Calculated properties

In-doped Σ9 (114)[1-10] symmetric tilt grain boundary of fcc Cu (one solute atom per 1.08 nm²) was studied in r2SCAN (remark: only its sign was checked against measurements), where its effect of solute on work of separation, per solute atom, Rice-Wang (positive = cohesion-enhancing, negative = embrittling), without solute rearrangement to other surface sites equals -0.54 eV and its change in work of separation per unit area (solute left in its as-cleaved position) equals -0.08 J/m^2. A freestanding [10-10]-oriented nanowire, 0.62 nm in diameter, of Al3Cu2 in P-3m1, no. 164 (15 atoms per repeat, as Al9Cu6, 300 K, current along the wire) was studied in RPBE on rescaled r2SCAN geometries (remark: not checked against measurements; run without spin, though it may be magnetic), where its ballistic conductance equals 3.39 G₀, its ballistic conductance normalised to cross-sectional area equals 0.823 ×10¹⁵ S/m², its per-area ballistic conductance ratio (G/A)/(G/A)_bulk equals 1.33 and its electrical conductivity normalized to the bulk value for the same constant relaxation time equals 0.498. Within r2SCAN, an O atom (bonded to 2 In and 1 Zn; 3.35 Å from the defect) at an O vacancy holding one H (charge -1; as H on metal; the missing O was bonded to 2 In and 2 Zn; nearest metals Zn at 1.8 Å, Zn at 2.0 Å, In at 2.1 Å, In at 2.6 Å and Zn at 3.8 Å) in amorphous InGaZnO4 (remark: such values missed their lab check; a learned potential made the glass; it may ionize in a larger cell; metals trap two of the electrons, and in HSE06 such forms are almost never as stable as charge +1) is found to have an electric quadrupole coupling constant C_Q of the O-17 nucleus of 2.65 MHz and a η_Q of 0.24. A free-standing 0.87 nm diameter [2-1-10] nanowire of Ti in P63/mmc (10 atoms per repeat) was studied in PBEsol on rescaled r2SCAN geometries (remark: this method missed its lab check on elements' work functions), where its WF equals 3.68 eV. Within r2SCAN, an O atom (bonded to 4 In; 3.99 Å from the defect) at interstitial H (charge +1; as a hydroxyl; nearest metals Zn at 2.4 Å, Ga at 2.5 Å, In at 2.7 Å, In at 2.7 Å and In at 3.0 Å) in amorphous multicomponent oxide with In, Ga and Zn cations in a mole ratio of 5:1:6 (remark: such values missed their lab check; a learned potential made the glass; includes a lasting rearrangement of the glass) is found to have an electric quadrupole coupling constant C_Q of the O-17 nucleus of 1.86 MHz and a η_Q of 0.49. Within RPBE//rev-vdW-DF2, atomic B adlayer on Ir(100) (1.19 nm² cell) is found to have a mean reaction energy per adsorbate for forming the adlayer from BH3(g) and H2(g), at 0.8 nm⁻² of -2.20 eV, a mean reaction energy per adsorbate for forming the adlayer from BH3(g) and H2(g), at 2.5 nm⁻² of -2.19 eV, a mean reaction energy per adsorbate for forming the adlayer from BH3(g) and H2(g), at 5.0 nm⁻² of -2.18 eV and a mean reaction energy per adsorbate for forming the adlayer from BH3(g) and H2(g), at 7.6 nm⁻² of -2.05 eV. ZrO2:(La,H) in the polar Pca2₁ phase, 6.25% cation-site La and 3.12% anion-site H (stress-free, one quasi-random Zr30La2O62H2 cell, uniform polarization reversal through the tetragonal structure) was studied in HSE06 on r2SCAN+rVV10 geometries (remark: not checked against measurements), where its ΔE_sw (switching barrier) equals 49.0 meV per formula unit. The reaction InCH3(g) + H* → InH(CH3)* (insertion in a surface bond) at a surface N atom on H-covered AlN(000-1) surface (H on three top atoms in four, 1.00 nm² cell) was studied in transition-state theory on rev-vdW-DF2//r2SCAN+rVV10 (remark: not checked against measurements), where its log10 of the barrier-crossing rate in s⁻¹ per vacant site from the gas phase at 1100 °C and 1 Torr equals 1.3, its log10 of the barrier-crossing rate in s⁻¹ per vacant site from the gas phase at 1350 °C and 1 Torr equals 1.6, its log10 of the barrier-crossing rate in s⁻¹ per vacant site from the gas phase at 1600 °C and 1 Torr equals 1.9, its decadic logarithm of the unimolecular rate constant (s⁻¹) for reaction of the adsorbed complex at 1100 °C equals 8.3, its decadic logarithm of the unimolecular rate constant (s⁻¹) for reaction of the adsorbed complex at 1350 °C equals 9.1 and its decadic logarithm of the unimolecular rate constant (s⁻¹) for reaction of the adsorbed complex at 1600 °C equals 9.7. Within r2SCAN, a Ga atom (bonded to 6 O; to 4 O without the defect; 3.82 Å from the defect) at an O vacancy (charge 0; the missing O was bonded to 1 In and 2 Ga; nearest metals In at 1.3 Å, Ga at 1.6 Å, In at 3.5 Å, Ga at 3.5 Å and Ga at 3.5 Å) in amorphous indium-gallium oxide (1:1 In:Ga) (remark: such values missed their lab check; a learned potential made the glass; includes a lasting rearrangement of the glass) is found to have a ⁷¹Ga QCC (C_Q) of 8.9 MHz and a η_Q of 0.70. Within rev-vdW-DF2, NiCl adsorbed on Al/Ni-terminated NiAl(110) precovered with 7.5 CH3 per nm² (0.94 nm² cell) (remark: the layer rearranges into a lower form than its reference; an adsorbed state may be short-lived) is found to have a q_Bader(ads) of -0.74 e, a ΔΦ_ads of -0.02 eV and a harmonic ν_max of the adsorbate of 348 cm^-1. Within HSE06 on r2SCAN+rVV10 geometries, Cd-doped zinc-blende ZnS (4.17% of cations replaced) (stress-free, one quasi-random Zn46Cd2S48 cell) (remark: not checked against measurements) is found to have a total energy difference with respect to the wurtzite phase of -3.0 meV per formula unit. The etch step (*N)3Si(NH2) + HCl(g) → (*N)3SiCl + NH3(g) (HCl replacing NH2) on amorphous Si3N4 functionalized with NH2 (4.3/nm²) and NH (4.3/nm²) (at the Si that starts bonded to N at 1.72, N at 1.75, N at 1.77 and N at 1.77 Å, whose 1.72 Å bond breaks, 1.16 nm² cell) was studied in HSE06-D3(BJ)//r2SCAN+rVV10 with a CCSD(T) cluster correction (remark: not checked against measurements; its edge-sharing tetrahedra may be unusually reactive; one patch of a glass that a learned potential made; one site of one small amorphous model; the surface is metastable, as it has a lower form), where its energy of reaction for infinitely separated reactants and products equals -0.57 eV, its energy change on forming the adsorbed products from the separated reactants equals -0.98 eV and its desorption energy E_des of the volatile product equals 0.42 eV.